ωB97M-V/SMD//B3LYP-D4 predicts that the third intermediate in the aqueous cleavage of the Si-O bond of SiF3-OAl(OH)2(H2O) (a cluster model of a silicate of Al) by H3PO4 (3 further explicit waters, etchant at 1 mol/L, associative path; at this point: adduct) has a WBI of the Si–O bond to the leaving group of 0.45, a q_IAO(central Si) of 1.95 e and an IAO charge on the leaving O of -0.84 e.